Calculated properties

Compound	System	Functional	Remark	Result
Al(C2H5)2(acac) adsorbed on Al-terminated RuAl(100)	acac: acetylacetonate	RPBE//rev-vdW-DF2	the same calculation in rev-vdW-DF2 missed its lab check	E_ads (negative if bound) -0.76 eV; formation energy w.r.t. Al(s) + CH4(g) + H2O(g) + H2(g) 6.96 eV
TaCl5/β-Ga2O3(010) adsorption system, bare surface	intact molecule, surface coverage 0.73 nm^-2	HSE06-D3//r2SCAN+rVV10	not checked against measurements; partly dissociated, with a bond stretched by over 18%; the surface is metastable, as it has a lower form; at best metastable, as a reacted form is lower in r2SCAN+rVV10	adsorption energy E_ads (negative = exothermic) -3.93 eV
InMe3 adsorbed on Si(111), with one H on each top Si atom	intact molecule, surface coverage 0.87 nm^-2	rev-vdW-DF2//r2SCAN+rVV10	not checked against measurements	adsorption energy E_ads (negative = exothermic) -0.40 eV
iPrOH adsorbed on amorphous InGaZnO4 with 6.9 OH per nm²	intact molecule, surface coverage 0.86 nm^-2	rev-vdW-DF2//r2SCAN+rVV10	not checked against measurements; one small patch, and a learned potential made the glass; the surface is metastable, as it has a lower form	adsorption energy E_ads (negative = exothermic) -0.94 eV
EtSH adsorbed on amorphous Al2O3 with 7.2 F per nm²	intact molecule, surface coverage 0.90 nm^-2	r2SCAN+rVV10	not checked against measurements; one small patch, and a learned potential made the glass; the surface is metastable, as it has a lower form; a bond of the surface opens	adsorption energy E_ads (negative = exothermic) -1.28 eV
SiMe4 adsorbed on Ge(100)-(2×1), with one Cl on each dimer atom	intact molecule, surface coverage 0.78 nm^-2	ωB97M-V//r2SCAN+rVV10	not checked against measurements	adsorption energy E_ads (negative = exothermic) -0.31 eV
In(acac)3 adsorbed on bare bixbyite In2O3(111)	intact molecule, surface coverage 0.56 nm^-2	HSE06-D3//r2SCAN+rVV10	not checked against measurements; partly dissociated, with a bond stretched by over 18%	adsorption energy E_ads (negative = exothermic) -3.33 eV
SiCl4 adsorbed on bare 4H-SiC(11-20)	coverage 0.93 per nm², intact	RPBE-D3//r2SCAN+rVV10	the same calculation in r2SCAN+rVV10 missed its lab check; at best metastable, as a reacted form is lower in r2SCAN+rVV10	adsorption energy E_ads (negative = exothermic) -0.55 eV
atomic N adsorbed on bare bixbyite Y2O3(111)	adsorbate loading of 0.52 per nm²	r2SCAN+rVV10	not checked against measurements	adsorption energy E_ads (negative = exothermic) -1.94 eV; adsorption energy with respect to 1/2 N2(g) 2.85 eV
(benzene)(1,3-cyclohexadiene)ruthenium adsorbed on amorphous HfO2 with 6.7 OH per nm²	intact molecule, surface coverage 0.84 nm^-2	ωB97M-V//r2SCAN+rVV10	not checked against measurements; one small patch, and a learned potential made the glass	adsorption energy E_ads (negative = exothermic) -1.39 eV
butane adsorbed on α-cristobalite SiO2(101) with 4.9 single silanols per nm²	intact molecule, surface coverage 0.61 nm^-2	r2SCAN+rVV10	this method missed its lab check	adsorption energy E_ads (negative = exothermic) -0.37 eV
Al(N(CH3)2)(CH3)2 adsorbed on Mo(110)	-	rev-vdW-DF2	this method missed its lab check; some starts fell apart, so it may be short-lived	E_ads (negative if bound) -2.44 eV; formation energy w.r.t. Al(s) + CH4(g) + NH3(g) + H2(g) 0.40 eV
atomic F adsorbed on Ir(111), with a quarter layer of O in fcc hollows (2×2)	adsorbate loading of 0.98 per nm²	vdW-DF2	not checked against measurements	adsorption energy E_ads (negative = exothermic) -3.51 eV; adsorption energy with respect to 1/2 F2(g) -2.60 eV
AlH2Br/W(110) adsorption system	-	r2SCAN+rVV10//rev-vdW-DF2	the same calculation in rev-vdW-DF2 missed its lab check; some starts fell apart, so it may be short-lived	E_ads (negative if bound) -3.89 eV; formation energy E_f with respect to solid aluminum and gaseous HBr and H2 -3.99 eV
CH3CCH adsorbed on Al/Ni-terminated NiAl(110) precovered with 12.8 Al per nm²	0.94 nm² cell	optB88-vdW//rev-vdW-DF2	the same calculation in rev-vdW-DF2 missed its lab check on clean surfaces	E_ads (negative if bound) -1.81 eV; change in adsorbate binding energy from the clean surface (positive = weakened, negative = strengthened) 0.13 eV
RuCp2 adsorbed on hydroxylated wurtzite ZnO(0001), with 5.6 bridging OH per nm²	intact molecule, surface coverage 0.92 nm^-2	HSE06-D3//r2SCAN+rVV10	not checked against measurements; the slab has an unscreened polarization field	adsorption energy E_ads (negative = exothermic) -0.81 eV
Sc(acac)3 adsorbed on Al/Sc-terminated Al3Sc(111) precovered with 1.5 acac per nm²	2.03 nm² cell, acac: acetylacetonate	r2SCAN+rVV10//rev-vdW-DF2	the same calculation in rev-vdW-DF2 missed its lab check on clean surfaces	E_ads (negative if bound) -2.50 eV; change in adsorbate binding energy from the clean surface (positive = weakened, negative = strengthened) 0.60 eV
AlCl3(ads) on clean Pt(111)	intact molecule, surface coverage 0.94 nm^-2	RPA@PBEsol//r2SCAN+rVV10	not checked against measurements; counts from the monomer, though the vapour can be largely dimers	adsorption energy E_ads (negative = exothermic) -1.67 eV
Al(C2H5)2Cl adsorbed on Al-terminated γ-TiAl(110)	-	optB88-vdW//rev-vdW-DF2	the same calculation in rev-vdW-DF2 missed its lab check; some starts fell apart, so it may be short-lived	E_ads (negative if bound) -1.49 eV; formation energy w.r.t. Al(s) + CH4(g) + HCl(g) + H2(g) 0.01 eV
surface ring cyclo[CH(CH2CH3)CH2CH2CH2CH2] on Si-terminated IrSi(011) (in the setting with b < a < c)	-	r2SCAN+rVV10//rev-vdW-DF2	the same calculation in rev-vdW-DF2 missed its lab check	E_ads (negative if bound) -0.76 eV; formation energy relative to CH4(g) and H2(g) 4.51 eV
β-Si3N4(0001) surface bearing 6.0 NH2 and 6.0 NH per nm², with adsorbed C2H2	intact molecule, surface coverage 0.67 nm^-2	HSE06-D3//r2SCAN+rVV10	not checked against measurements	adsorption energy E_ads (negative = exothermic) -0.29 eV
phenol adsorbed on hydroxylated anatase TiO2(001), with 4.7 terminal OH per nm²	intact molecule, surface coverage 0.78 nm^-2	r2SCAN+rVV10	not checked against measurements; the real surface's reconstruction is left out	adsorption energy E_ads (negative = exothermic) -0.96 eV
adsorbed TiF3 on the Si termination of C49-TiSi2(021) (indexed with a < c < b)	-	optB88-vdW//rev-vdW-DF2	the same calculation in rev-vdW-DF2 missed its lab check; the surface itself rearranges	E_ads (negative if bound) -2.41 eV; formation energy E_f with respect to solid titanium and gaseous HF and H2 -5.87 eV
Al(iPr-amd)(CH3)2/CoAl(110) (Al/Co termination)	iPr-amd: N,N'-diisopropylacetamidinate	optB88-vdW//rev-vdW-DF2	the same calculation in rev-vdW-DF2 missed its lab check	E_ads (negative if bound) -1.41 eV; formation energy w.r.t. Al(s) + CH4(g) + NH3(g) + H2(g) 4.95 eV
H2S adsorbed on diamond(100)-(2×1) with one H on each dimer atom	intact molecule, surface coverage 0.99 nm^-2	ωB97M-V//r2SCAN+rVV10	not checked against measurements	adsorption energy E_ads (negative = exothermic) -0.18 eV